Task: estimate the transition-state theory on r2SCAN+rVV10 result for the reaction [C6H5N]H* + MoO2Cl2 → [C6H5N]MoO2Cl* + HCl at a full inhibitor layer of aniline (bound by aniline → C6H6N* + H*; 1.4 per nm²), less one molecule per cell, on dried amorphous SiO2, with strained, exposed Si and 1.4 free OH per nm² (1.45 nm² cell, gas at 10 Pa) (remark: not checked against measurements; one patch of a glass that a learned potential made; the slab has a lower form; with estimated vibrations).
Answer: log10(ν / s⁻¹) of the reaction out of the adsorbed state at 400 °C 13.2 and log10 of the first-order rate constant for reaction of the adsorbed species, in s⁻¹, at 400 °C 3.0

Task: estimate the RPBE//rev-vdW-DF2 result for an adlayer of NH2 on the Al termination of Al3Ti(110) (in-plane cell area 1.4 nm²) (remark: not checked against measurements; the surface itself rearranges; may be far too high, as forms that rebuild the surface were set aside).
Answer: average formation energy per adsorbate at a coverage of 12.9 nm⁻², relative to gas-phase NH3 and H2 -0.20 eV and average formation energy per adsorbate at a coverage of 15.0 nm⁻², relative to gas-phase NH3 and H2 0.16 eV

Q: What does transition-state theory on optB88-vdW//r2SCAN+rVV10 give for tetrakis(dimethylamido)hafnium adsorbed on a full inhibitor layer of ethanol (bound by EtOH + OH* → C2H5O* + H2O; 5.4 per nm²), less one molecule per cell, on a-Al2O3 slab with 7.2 surface OH per nm² (A = 1.11 nm² per cell) (remark: not checked against measurements; one patch of a glass that a learned potential made; the slab has a lower form; with estimated vibrations)?
A: The Arrhenius activation energy for molecular desorption (250 °C) is 1.08 eV, the decadic logarithm of the molecular desorption rate constant in s⁻¹ at 150 °C is 6.2, the decadic logarithm of the molecular desorption rate constant in s⁻¹ at 250 °C is 8.7 and the decadic logarithm of the molecular desorption rate constant in s⁻¹ at 350 °C is 10.4.

Task: estimate the LAK + Boltzmann transport with a constant mean free path result for C14 Ir2Mg (r2SCAN-optimized geometry) (remark: the same calculation in r2SCAN missed its lab check).
Answer: single-band carrier concentration at 295 K from the absolute value of the mean R_H 2.59 ×10²² cm⁻³ and Hall mobility per nm of mean free path at 295 K 2.18 cm²/(V s)

Task: estimate the PBEsol result for RuLaSi3 (space group I4mm, tetragonal) (r2SCAN-optimized geometry).
Answer: ρλ along the a axis at constant λ 20.8 ×10⁻¹⁶ Ω m², product of bulk resistivity and electron mean free path for current along c, with constant mean free path 12.4 ×10⁻¹⁶ Ω m² and resistivity scaling figure of merit ρλ (constant-λ approximation, from orientation-averaged σ) 16.9 ×10⁻¹⁶ Ω m²

Task: estimate the LAK on r2SCAN geometries result for an In atom (bonded to 6 O; 3.09 Å from the defect) at interstitial H (charge -1; as a hydroxyl; nearest metals Zn at 2.6 Å, In at 2.8 Å, In at 2.9 Å, In at 3.1 Å and In at 3.1 Å) in non-crystalline In–Ga–Zn oxide with [In]:[Ga]:[Zn] = 5:1:3 (remark: such values missed their lab check, which had only other elements; a learned potential made the glass; metals trap two of the electrons, and in HSE06 such forms are almost never as stable as charge +1; includes a lasting rearrangement of the glass).
Answer: C_Q (e²qQ/h) of ¹¹⁵In -277 MHz

Q: What does r2SCAN give for a Zn atom (bonded to 4 O; 3.67 Å from the defect) at interstitial H (charge -1; as H on metal; nearest metals Zn at 1.6 Å, In at 2.1 Å, Zn at 2.5 Å, Ga at 2.5 Å and Zn at 3.2 Å) in non-crystalline In–Ga–Zn oxide with [In]:[Ga]:[Zn] = 2:1:2 (remark: such values missed their lab check; a learned potential made the glass; usually not the lowest form at this charge; includes a lasting rearrangement of the glass)?
A: The ⁶⁷Zn quadrupole coupling constant (C_Q) is 24.3 MHz and the quadrupolar asymmetry is 0.32.

Task: estimate the PBEsol ΔSCF on r2SCAN+rVV10 geometries result for a C atom (in C8H10O2Ru; bonded to O and Ru, and to Pt of the surface; one of 2 alike) of the adsorbed product of the step Ru(dmbd)(CO)3 → Ru(dmbd)(CO)2* + CO* (dmbd = 2,3-dimethylbutadiene) on clean Pt(111) (surface coverage 0.94 nm⁻²) (remark: not checked against measurements; the program warned about the relaxation's electronic state; the product may have lower forms).
Answer: C 1s core-level shift (CLS), vacuum-referenced by adding the adsorbate-free surface's work function, from the C with bonded neighbors O and Ru in gaseous Ru(dmbd)(CO)3 -1.27 eV

Task: estimate the HSE06 result for Mo incorporated on the B sublattice (Mo_B) in zincblende BP (space group F-43m, cubic).
Answer: q_max (stable charge states) 1 e and minimum stable charge state -1 e

Task: estimate the scalar-relativistic r2SCAN result for the isolated neutral Co–Mo diatomic system (different orbitals for different spins, lowest state found).
Answer: S² expectation value at an internuclear distance of 2 Å 5.13

Task: estimate the r2SCAN with semicore states result for a Zn atom (bonded to 4 O at 1.88 to 1.96 Å) in amorphous In-Ga-Zn oxide (In:Ga:Zn = 1:4:1) (defect-free, quenched sample 1) (remark: such values missed their lab check; a learned potential made the glass).
Answer: ⁶⁷Zn quadrupole coupling constant (C_Q) 14.0 MHz

Task: estimate the transition-state theory on rev-vdW-DF2//r2SCAN+rVV10 result for the reaction RuO4 → RuO4* (between the inhibitors) at a full inhibitor layer of butanal (bound by butanal → C4H7O* + ½ H2; 3.8 per nm²) on clean Ru(0001) (1.57 nm² surface unit cell, gas-phase pressure of 10 Pa) (remark: not checked against measurements; from a constrained structure, not a true saddle; the adsorbed precursor is ionized, so this holds only at about one per cell; the inhibitors move aside, over an unknown barrier; the top may be a constrained point on the way into the layer; with estimated vibrations).
Answer: log10(net TOF / s⁻¹) at 150 °C, without competing reactions 2.1, log10(net TOF / s⁻¹) at 250 °C, without competing reactions 1.9 and log10(net TOF / s⁻¹) at 350 °C, without competing reactions 1.7

Q: What does r2SCAN on r2SCAN+rVV10 geometries give for the reaction Nb-O + H2O → Nb-OH + H-O of one molecule with one Nb-O bond in Nb2O5 in the amorphous state (one site selected for a low-lying transition state and product, d(Nb–O) = 1.86 Å, ∠Nb–O–Nb = 110°, attacked Nb with 5 O neighbors, leaving O with 2 Nb) (remark: the same calculation in r2SCAN+rVV10 missed its lab check on reaction energies; a learned potential made the glass; other bonds change too; the search is unsure in glasses with a metal; the attacked bond doesn't fully break; counted from a lower form of the glass)?
A: The energy of the product minus that of the free molecule plus the empty glass is -1.12 eV.

Q: What does r2SCAN molecular dynamics give for the recoil ejection of SiCl from the surface of hydrogen-terminated silicon (100)-(2×1) with singly capped dimer atoms and 5.1 × 10¹⁴ cm⁻² of chlorine in place of hydrogen (one run with SiCl recoiling as a unit at an initial 9.554 eV along the outward normal, bound to the surface by 3 Si–Si bonds, its Si starting 1.93 Å below the uppermost atom, 1.18 nm² supercell at 0 K)?
A: The magnetic moment enclosed by the atom-centred spheres of the SiCl at a simulation time of 9.71 fs is 0.00 μB, the magnetic moment enclosed by the atom-centred spheres of the SiCl at a simulation time of 20.17 fs is 0.00 μB, the magnetic moment enclosed by the atom-centred spheres of the SiCl at a simulation time of 33.78 fs is 0.00 μB, the magnetic moment enclosed by the atom-centred spheres of the SiCl at a simulation time of 49.14 fs is 0.00 μB, the magnetic moment enclosed by the atom-centred spheres of the SiCl at a simulation time of 68.94 fs is 0.02 μB and the magnetic moment enclosed by the atom-centred spheres of the SiCl at a simulation time of 93.14 fs is 0.00 μB.

Task: estimate the r2SCAN-D4/SMD//B3LYP-D4 result for the Ge-Ge bond oxidation by aqueous Cl2 in wet etching of germanium (modeled as a GeH2(GeH3)-GeH3 cluster) (one-step oxidation, [etchant] = 1 M, 3 extra explicit H2O) (remark: this method missed its lab check; ωB97M-V's barriers for Ge and SiGe are far above those from measured etch rates).
Answer: overall free-energy barrier ΔG‡ (25 °C, largest climb from the reactants or any earlier minimum) 61.8 kJ mol⁻¹ and log10 of the Eyring rate constant per bond (s⁻¹) at 25 °C and 1 M etchant 2.0

Q: What does transition-state theory on r2SCAN-D4//PBE0-D3(BJ) give for the gas-phase reaction TaI5 + H2S → TaI4(SH) + HI (remark: not checked against measurements; the barrier from the reactants' complex may be much higher)?
A: The log10 of the rate per molecule in s⁻¹ at a co-reactant partial pressure of 100 Pa and 200 °C is 0.5, the log10 of the rate per molecule in s⁻¹ at a co-reactant partial pressure of 100 Pa and 300 °C is 0.8 and the log10 of the rate per molecule in s⁻¹ at a co-reactant partial pressure of 100 Pa and 400 °C is 1.0.

Task: estimate the a collision-limit estimate on ωB97M-V//PBE0-D3(BJ) result for the gas-phase reaction ScCp2Cl → ScCp2 + Cl (remark: not checked against measurements).
Answer: upper limit of log10 k∞ (k∞ in s⁻¹) at 200 °C -36.2, upper limit of log10 k∞ (k∞ in s⁻¹) at 300 °C -27.0 and upper limit of log10 k∞ (k∞ in s⁻¹) at 400 °C -20.5

Task: estimate the rev-vdW-DF2 result for atomic C adsorbed on Al/Sc-terminated Al3Sc(111) precovered with 13.8 Al per nm² (in-plane cell area 1.16 nm²) (remark: this method missed its lab check on clean surfaces).
Answer: formation energy referenced to gas-phase CH4 and H2 1.32 eV

Task: estimate the rev-vdW-DF2 result for C2H2 on Si-precovered Ir(111) (16.5 Si/nm²) (in-plane cell area 1.03 nm²) (remark: this method missed its lab check on clean surfaces; the surface itself rearranges; the layer has a lower arrangement that the search missed; the layer is metastable).
Answer: E_ads (negative if bound) -3.37 eV and shift in adsorption energy vs. the clean surface (positive if weaker) -0.31 eV

Task: estimate the HSE06 at r2SCAN's lattice result for Si incorporated on the In sublattice adjacent to N incorporated on the O sublattice (Si_In–N_O) in bixbyite In2O3 (space group Ia-3, cubic) (charge +3, C1 symmetry, local vibrational mode: the 3rd highest of 6) (remark: its lab check passed, but had no case like this).
Answer: harmonic frequency 756 cm^-1

Task: estimate the RPBE at r2SCAN's lattice result for a H interstitial adjacent to Si incorporated on the Hf sublattice (H_i–Si_Hf) in polar orthorhombic HfO2 (space group Pca2_1, orthorhombic) (charge state +1, C1 symmetry).
Answer: H-O bond distance at the defect site 0.992 Å, H...O separation between the hydrogen of the defect and the closest acceptor it points towards 1.726 Å and average distance between the defect Si atom and 5 neighboring O atoms 1.830 Å

Task: estimate the PBEsol result for yttrium-doped wurtzite GaN (8.33% of cation sites) (0 GPa, one Ga44Y4N48 quasirandom supercell, spatially uniform +P to −P switching through P6_3/mmc) (remark: not checked against measurements).
Answer: energy barrier to polarisation reversal, ΔE_b 391.7 meV per formula unit and energy of the polarization-reversed state with respect to the starting state, for a fixed dopant arrangement 0.3 meV per formula unit

Q: What does r2SCAN give for an O atom (neighbours Zn at 1.83 Å (which has 3 O), Zn at 2.00 Å (4 O), Zn at 2.01 Å (4 O), Zn at 2.18 Å (4 O); 2.49 Å from the defect) at an O vacancy (charge +1; the missing O was bonded to 4 Zn; nearest metals Zn at 2.0 Å, Zn at 2.0 Å, Zn at 2.1 Å, Zn at 2.2 Å and Zn at 2.8 Å) in a-Ga-Zn-O (cation ratio Ga:Zn = 1:5) (remark: not checked against measurements; a learned potential made the glass; it may ionize in a larger cell; this form is never the stable one in HSE06)?
A: The isotropic component of the ¹⁷O hyperfine tensor is -47.1 MHz, the ¹⁷O hyperfine tensor eigenvalue closest to zero is -41.7 MHz, the intermediate-magnitude principal value of the ¹⁷O hyperfine tensor is -41.8 MHz and the ¹⁷O hyperfine principal value (largest in magnitude) is -57.7 MHz.

Q: What does DD-PBE0 on HSE06 geometries give for a N vacancy adjacent to C incorporated on the N sublattice (V_N–C_N) in AlN (charge -1, spin 1/2, about Cs symmetry, nucleus: Al with 2 N at 1.90 Å and 1 C at 1.92 Å, 3.15 Å from the atom with the most spin)?
A: The aluminum-27 nuclear quadrupole coupling eQV_zz/h is 12.5 MHz and the net spin within the atom's Voronoi cell is 0.141 electrons.